At the r²SCAN+rVV10 level, RbLiTl2Te2 (space group #26) shows an enthalpy of formation of -0.74 eV atom⁻¹.
At the r²SCAN+rVV10 level, RhAsCl2 (space group P3m1) shows an average volume per atom of 21.4 Å³/atom.
According to r²SCAN, V6CrSi (space group Amm2) has a Fermi-level DOS projected onto V 3d orbitals (per eV per V atom) of 0.84, a Fermi-level DOS projected onto Cr 3d orbitals (per eV per Cr atom) of 0.83 and a Fermi-level DOS projected onto Si 3p orbitals (per eV per Si atom) of 0.17.
At the r²SCAN level, RbSeO3F (space group #62) shows a Rb 4p orbital occupancy per atom of 6.0, a Rb 4p-band center vs. VBM (occupied states) of -7.55 eV, a Se 4p orbital occupancy per atom of 1.5, a Se 4p-band center vs. VBM (occupied states) of -4.90 eV, an O 2p orbital occupancy per atom of 4.8 and an O 2p-band center vs. VBM (occupied states) of -1.67 eV.
According to r²SCAN, CoRhAl2 (space group P4/mmm) has a shear modulus G of 125 GPa, a Young's modulus of 310 GPa, a Poisson ratio of 0.24, a density of 7.27 g/cm³, a B of 199 GPa and an A^U of 0.09.
At the HSE level, Ag2Cu3Cl8 (space group P-1) shows a maximum absolute local magnetic moment on Cu (atomic-sphere integration) of 0.66 Bohr magnetons and a maximum absolute local magnetic moment on Cl (atomic-sphere integration) of 0.14 Bohr magnetons.
At the r²SCAN level, Y3MgRhIr2In2 (space group Amm2) shows a reflectance (λ = 450 nm) of 53 %, a reflectance (λ = 550 nm) of 52 %, a reflectance (λ = 633 nm) of 51 % and a reflectance (λ = 650 nm) of 53 %.
According to r²SCAN+rVV10, KScSiSe4 (space group #11) has a hull distance of 31 meV atom⁻¹, a cohesion energy of 4.25 eV atom⁻¹ and a density of 3.88 g/cm³.
According to r²SCAN, L12 Fe3Pt (space group Pm-3m) has a Js of 2.08 T and a spin polarization of the density of states at the Fermi level of -77 %. When it is measured, the saturation moment per atom is 2.24 μB (Cu3Au type, 0 K, ordered state).
At the r²SCAN+U level, tetragonal KMnF3 (space group #140) shows a rate of change of the band gap with pressure of 1.6 meV/GPa, a calculated band-gap deformation potential dE_g/d ln V of -0.10 eV, a calculated direct-gap volume deformation potential aV of -0.41 eV, a log-log slope of magnetic moment versus volume of 0.06 and a B of 64.5 GPa. Measurements on KMnF3 (perovskite, Pm-3m) find a bulk modulus of 64.89 GPa (single crystal, 298 K, adiabatic, ultrasonic pulse).
According to r²SCAN+U shifted to the HSE06 gap, ZnCr2(PO4)2 (space group C2/c) has a n(589 nm) at 15° from the a axis of 1.72, an index of refraction along b at a wavelength of 589 nm of 1.73 and a refractive index at 17° from [001] at a wavelength of 589 nm of 1.74.
According to r²SCAN, Sr2Ag3InAl4 (space group P-4m2) has a real part ε1 of the complex permittivity for 633 nm light of -7.8 and an imaginary relative permittivity (2nk) at 633 nm of 18.